Simulation summary

Within DFT-r2SCAN, Ga<sub>2</sub>V<sub>2</sub>Ta (C2/m, #12) is found to have a calculated E<sub>gap</sub> of 0.0 eV. Within DFT-r2SCAN, Zn<sub>4</sub>AuIrLa<sub>2</sub> (Amm2, #38) is found to have a 5d orbital population per La atom (occupied states) of 2.7, a centroid of the occupied La 5d PDOS (E<sub>F</sub> = 0) of -2.59 eV, a 4f orbital population per La atom (occupied states) of 0.2, a centroid of the occupied La 4f PDOS (E<sub>F</sub> = 0) of -1.75 eV, a 5d orbital population per Ir atom (occupied states) of 8.3 and a centroid of the occupied Ir 5d PDOS (E<sub>F</sub> = 0) of -2.36 eV.